Calculated properties

[r2SCAN meta-GGA] strontium vanadium nickel arsenide (SrVNiAs2) [#119]: lowest optical phonon frequency at Γ (imaginary shown as negative) = 91.62 cm⁻¹
[DFT-LDA] L12 LaSn3: lowest optical phonon frequency at Γ (imaginary shown as negative) = 59.10 cm⁻¹
[PET-OMat-S (machine-learned potential)] manganese nickel sulfide (MnNi3S4) [#215]: lowest optical phonon frequency at Γ (imaginary shown as negative) = 110.8 cm⁻¹
[PET-OMAD-S (machine-learned potential)] Al2 In1 N2 Sb1 [#156]: lowest optical phonon frequency at Γ (imaginary shown as negative) = 27.72 cm⁻¹
[PET-OMat-S (machine-learned potential)] AlB2-type CrB2: lowest optical phonon frequency at Γ (imaginary shown as negative) = 398.5 cm⁻¹
[r2SCAN+D3(BJ)] C4H4GaI3N2 [#2], at p = 4 GPa: lowest optical phonon frequency at Γ (imaginary shown as negative) = 31.41 cm⁻¹
[DFT (PBEsol)] ruthenium vanadium oxide (Ru2VO6) [#136]: lowest optical phonon frequency at Γ (imaginary shown as negative) = -192.5 cm⁻¹
[MACE-MPA-0 (machine-learned potential)] SrHg2InBi [C2/m]: lowest optical phonon frequency at Γ (imaginary shown as negative) = 23.78 cm⁻¹
[SevenNet-l3i5 (machine-learned potential)] calcium strontium tantalum oxide (Ca3SrTa2O9) [#164]: lowest optical phonon frequency at Γ (imaginary shown as negative) = -226.2 cm⁻¹
[DFT (PBEsol)] tantalum titanium silicide (TaTiSi) [#129]: lowest optical phonon frequency at Γ (imaginary shown as negative) = 135.0 cm⁻¹
[rVV10] C1 S2 [#136], at p = 2 GPa: lowest optical phonon frequency at Γ (imaginary shown as negative) = 79.74 cm⁻¹
[DFT (PBEsol)] TiRuCoAl intermetallic [#47]: lowest optical phonon frequency at Γ (imaginary shown as negative) = 198.8 cm⁻¹
[MACE-MPA-0+D3(BJ) (machine-learned potential)] MgSnN2O8 [C2/m]: lowest optical phonon frequency at Γ (imaginary shown as negative) = -221.5 cm⁻¹
[MACE-MPA-0 (machine-learned potential)] PtPd2Al intermetallic [#69]: lowest optical phonon frequency at Γ (imaginary shown as negative) = 58.45 cm⁻¹
[GFN1-xTB (tight binding)] ordered InP0.5As0.5 [#115]: lowest optical phonon frequency at Γ (imaginary shown as negative) = 20.69 cm⁻¹
[DFT (PBEsol)] aluminum selenide (AlSe), two-dimensional (2D) nanosheet, in-plane ε_xx = ε_yy = -1%: lowest optical phonon frequency at Γ (imaginary shown as negative) = 56.58 cm⁻¹
[DFT (PBEsol)] cesium potassium palladium silicide (CsKPdSi2) [#187]: lowest optical phonon frequency at Γ (imaginary shown as negative) = 25.05 cm⁻¹
[DFT-LDA] sodium tin iodide (Na2SnI4) [#65]: lowest optical phonon frequency at Γ (imaginary shown as negative) = 33.96 cm⁻¹
[PET-OMAD-S (machine-learned potential)] Sc5Ag4Zn intermetallic [#123]: lowest optical phonon frequency at Γ (imaginary shown as negative) = 54.15 cm⁻¹
[MACE-MPA-0 (machine-learned potential)] tantalum vanadium nitride (Ta5V3N8) [#38]: lowest optical phonon frequency at Γ (imaginary shown as negative) = 79.38 cm⁻¹
[r2SCAN meta-GGA] La2 O5 Si1 [#15], (001) in-plane biaxial strain of +1.5%: lowest optical phonon frequency at Γ (imaginary shown as negative) = 50.49 cm⁻¹, mean high-frequency relative permittivity = 3.331, mean long-wavelength refractive index = 1.825 [measured: unstrained La2 O5 Si1 (P21/c): refractive index 1.875 (at 589 nm, greatest principal value)]
[DFT-LDA] LiVIrAl intermetallic [#216]: lowest optical phonon frequency at Γ (imaginary shown as negative) = 224.8 cm⁻¹
[PET-OMAD-S (machine-learned potential)] platinum sulfide (PtS) [#131], (001) in-plane biaxial strain of +0.75%: lowest optical phonon frequency at Γ (imaginary shown as negative) = 104.6 cm⁻¹
[DFT (PBEsol)] La3 N3 P2 Pt2 [#139]: lowest optical phonon frequency at Γ (imaginary shown as negative) = -51.71 cm⁻¹
[HSE06 hybrid DFT] ordered Hf0.5Zr0.25Ti0.25N [#47]: lowest optical phonon frequency at Γ (imaginary shown as negative) = 108.4 cm⁻¹
[DFT (PBEsol)] niobium cobalt silicide (Nb5CoSi2) [#115]: lowest optical phonon frequency at Γ (imaginary shown as negative) = 124.3 cm⁻¹
[r2SCAN meta-GGA] MnIr2Ga4 [R-3m]: lowest optical phonon frequency at Γ (imaginary shown as negative) = 64.79 cm⁻¹
[MACE-MPA-0 (machine-learned potential)] Hf3Fe4In intermetallic [#166]: lowest optical phonon frequency at Γ (imaginary shown as negative) = 96.15 cm⁻¹
[HSE06 hybrid DFT] Cs2LiNF6 [Fm-3m], at 3 GPa: lowest optical phonon frequency at Γ (imaginary shown as negative) = -431.6 cm⁻¹
[DFT-LDA] Br2 Cl1 Rb3 [#164]: lowest optical phonon frequency at Γ (imaginary shown as negative) = 56.80 cm⁻¹
[PET-OMat-S (machine-learned potential)] In4NAsBi2 [P3m1]: lowest optical phonon frequency at Γ (imaginary shown as negative) = 15.43 cm⁻¹
[MACE-MPA-0+D3(BJ) (machine-learned potential)] NaTlHg2Sb2 [P-3m1]: lowest optical phonon frequency at Γ (imaginary shown as negative) = 39.39 cm⁻¹